At the LDA level, PdHf5 (space group P4/mmm) shows an average volume per atom of 19.6 A^3/atom.
According to r²SCAN, ordered In1.5Al0.5NSb (space group Pm) has a theoretical E_g of 0.00 eV.
According to HSE, InLaS2 (space group R3m) has a theoretical E_g of 2.09 eV.
According to TM, Cu3TaS3Te (space group R3m) (+1.12% shear strain between [0001] and [1-100]) has a strain energy E_s of 0.309 meV atom⁻¹ and a τ of 0.381 GPa.
At the HSE level, Zn3AgIr2 (space group Cmmm) shows a lowest Γ-point phonon frequency excluding acoustic modes (imaginary reported as negative) of 62.77 cm^-1.
According to r²SCAN, Cu6Mg2C (space group Fm-3m) has a D_calc of 6.613 g/cm3, an avg. NN distance r_NN of 2.130 Å, an a-axis length of 7.628 Å and an avg. 1NN shell distance (Cu site) of 1.968 Å.
At the v2-sregTM level, SnCaSeO6 (space group P312) shows a theoretical E_g^dir of 2.845 eV.
At the GGA-PBEsol level, CuSrSeF (space group P4/nmm) shows a C33 of 85.16 GPa, a C44 of 30.38 GPa, a Poisson's ratio (Hill) of 0.306, a polycrystalline P-wave velocity of 4.290 km/s, a polycrystalline shear wave velocity of 2.267 km/s and a Debye temperature derived from elastic moduli of 289.8 K.
According to r²SCAN, MoTa5 (space group P4/mmm) has a N(E) within ~0.2 eV of E_F of 1.080 states/eV per atom.
According to RPA@r²SCAN, ordered Zr0.25Ti0.75F2 (space group R3m) has a mixing enthalpy with respect to R3m TiF2 and R3m ZrF2 of 14.87 meV atom⁻¹.
At the r²SCAN level, ordered CdIn1.5Al0.5O4 (space group R-3m) shows an electron effective mass m* of 0.23 m0.
At the LDA level, PtMgO3 (space group Cmcm) (remark: doubtful: it includes the strain energy of another functional's geometry) shows a formation enthalpy of -1.86 eV per atom.